DFT results

Q: What does DFT (r2SCAN) give for La2Pt4AuSi3 [P-4m2, No. 115]?
A: The mean Bader basin volume (La) is 20.2 Å³, the mean Bader basin volume (Pt) is 23.0 Å³, the mean Bader basin volume (Au) is 19.8 Å³ and the mean Bader basin volume (Si) is 12.9 Å³.

Q: What does DFT (r2SCAN) give for La6RhZn [I4/mmm]?
A: The mean Bader basin volume (La) is 32.1 Å³, the mean Bader basin volume (Rh) is 31.7 Å³ and the mean Bader basin volume (Zn) is 26.0 Å³.

Task: estimate the DFT (r2SCAN) result for TlOsF6 [R-3m, No. 166].
Answer: mean Bader basin volume (Tl) 31.5 Å³, mean Bader basin volume (Os) 10.4 Å³ and mean Bader basin volume (F) 15.5 Å³

Q: What does DFT (r2SCAN) give for SrZnSi [C2/m, No. 12]?
A: The mean Bader basin volume (Sr) is 19.0 Å³, the mean Bader basin volume (Zn) is 20.7 Å³ and the mean Bader basin volume (Si) is 26.3 Å³.

Q: What does DFT (r2SCAN) give for gamma-zinc orthophosphate [P2_1/c, No. 14]?
A: The mean Bader basin volume (Zn) is 10.0 Å³, the mean Bader basin volume (P) is 2.8 Å³ and the mean Bader basin volume (O) is 15.1 Å³.

Task: estimate the DFT (r2SCAN) result for La5Sn2O12 [C2/m, No. 12].
Answer: mean Bader basin volume (La) 19.0 Å³, mean Bader basin volume (Sn) 9.9 Å³ and mean Bader basin volume (O) 15.5 Å³

Task: estimate the DFT (r2SCAN) result for Na3PdRh3S8 [R-3m, No. 166].
Answer: mean Bader basin volume (Na) 9.3 Å³, mean Bader basin volume (Pd) 14.2 Å³, mean Bader basin volume (Rh) 14.2 Å³ and mean Bader basin volume (S) 24.6 Å³

Q: What does DFT (r2SCAN) give for La8Co2In3 [Pmn2_1, No. 31]?
A: The mean Bader basin volume (La) is 27.9 Å³, the mean Bader basin volume (Co) is 21.2 Å³ and the mean Bader basin volume (In) is 39.0 Å³.

Q: What does DFT (r2SCAN) give for Ca2Ni3Ge2 [Pmma, No. 51]?
A: The mean Bader basin volume (Ca) is 14.4 Å³, the mean Bader basin volume (Ni) is 15.4 Å³ and the mean Bader basin volume (Ge) is 24.8 Å³.

Task: estimate the DFT (r2SCAN) result for Ni2CoAl [F-43m, No. 216].
Answer: mean Bader basin volume (Ni) 12.8 Å³, mean Bader basin volume (Co) 13.8 Å³ and mean Bader basin volume (Al) 5.5 Å³

Q: What does DFT (r2SCAN) give for LiAlSi [F-43m, No. 216]?
A: The mean Bader basin volume (Li) is 3.4 Å³, the mean Bader basin volume (Al) is 9.7 Å³ and the mean Bader basin volume (Si) is 38.7 Å³.

Task: estimate the DFT (r2SCAN) result for YRuRh2C [P4/mmm, No. 123].
Answer: mean Bader basin volume (Y) 13.1 Å³, mean Bader basin volume (Ru) 16.8 Å³, mean Bader basin volume (Rh) 16.8 Å³ and mean Bader basin volume (C) 7.8 Å³

Task: estimate the DFT (r2SCAN) result for Sc3Ru3SiAs2 [P-62m, No. 189].
Answer: mean Bader basin volume (Sc) 10.2 Å³, mean Bader basin volume (Ru) 19.2 Å³, mean Bader basin volume (Si) 12.0 Å³ and mean Bader basin volume (As) 21.2 Å³

Task: estimate the DFT (r2SCAN) result for MnZn2 [I4/mmm, No. 139].
Answer: mean Bader basin volume (Mn) 13.2 Å³ and mean Bader basin volume (Zn) 14.7 Å³

Task: estimate the r²SCAN+rVV10 result for In2Sn2S5 [C2/m, No. 12].
Answer: mean Bader basin volume (In) 17.7 Å³, mean Bader basin volume (Sn) 23.1 Å³ and mean Bader basin volume (S) 28.8 Å³

Task: estimate the r²SCAN+rVV10 result for C16H24MgN2O8 [P-1, No. 2].
Answer: mean Bader basin volume (N) 15.0 Å³, mean Bader basin volume (H) 5.8 Å³, mean Bader basin volume (Mg) 4.6 Å³, mean Bader basin volume (C) 9.2 Å³ and mean Bader basin volume (O) 15.8 Å³

Q: What does DFT (r2SCAN) give for SrCu2In [R-3m, No. 166]?
A: The mean Bader basin volume (Sr) is 21.9 Å³, the mean Bader basin volume (Cu) is 21.0 Å³ and the mean Bader basin volume (In) is 28.8 Å³.

Q: What does r²SCAN+rVV10 give for Si5H8Cl4 [I-4, No. 82]?
A: The mean Bader basin volume (Si) is 11.7 Å³, the mean Bader basin volume (H) is 12.2 Å³ and the mean Bader basin volume (Cl) is 31.0 Å³.

Q: What does r²SCAN+rVV10 give for TlBiI4 [C2/c, No. 15]?
A: The mean Bader basin volume (Tl) is 33.4 Å³, the mean Bader basin volume (Bi) is 24.6 Å³ and the mean Bader basin volume (I) is 50.6 Å³.

Q: What does r²SCAN+rVV10 give for Tl2H2Te [R-3m, No. 166]?
A: The mean Bader basin volume (Tl) is 31.6 Å³, the mean Bader basin volume (H) is 7.2 Å³ and the mean Bader basin volume (Te) is 42.8 Å³.

Q: What does DFT (r2SCAN) give for K3Gd(BH4)6 [P2_1/c, No. 14]?
A: The mean Bader basin volume (K) is 21.9 Å³, the mean Bader basin volume (Gd) is 15.3 Å³, the mean Bader basin volume (B) is 3.7 Å³ and the mean Bader basin volume (H) is 10.6 Å³.

Task: estimate the DFT (r2SCAN) result for Y2NiPt3In2 [P3m1, No. 156].
Answer: mean Bader basin volume (Y) 14.6 Å³, mean Bader basin volume (Ni) 16.0 Å³, mean Bader basin volume (Pt) 24.6 Å³ and mean Bader basin volume (In) 18.9 Å³

Q: What does r²SCAN+rVV10 give for Sr2CaPd3Bi4 [P-4m2, No. 115]?
A: The mean Bader basin volume (Sr) is 21.2 Å³, the mean Bader basin volume (Ca) is 14.4 Å³, the mean Bader basin volume (Pd) is 26.3 Å³ and the mean Bader basin volume (Bi) is 33.8 Å³.

Task: estimate the r²SCAN+rVV10 result for CsReCl6 [R-3, No. 148].
Answer: mean Bader basin volume (Cs) 35.3 Å³, mean Bader basin volume (Re) 12.4 Å³ and mean Bader basin volume (Cl) 28.0 Å³